Calculated properties

compound & symmetry & method & superconducting T_c within the isotropic approximation to Eliashberg theory [K] \\
\hline
Sc3As2S & Immm, #71 & isotropic Eliashberg theory in r2SCAN & 0.0 \\